{"formula": "HfV2C2", "sg": "C2", "xc": "PET-OMAD-S (machine-learned potential)", "energy of formation [eV per atom]": -0.6}
{"formula": "FeCoAl4O8", "sg": "F-43m, #216", "xc": "revTPSS", "remark": "not the ground state; doubtful: it includes the strain energy of another functional's geometry", "energy of formation [eV per atom]": -2.4}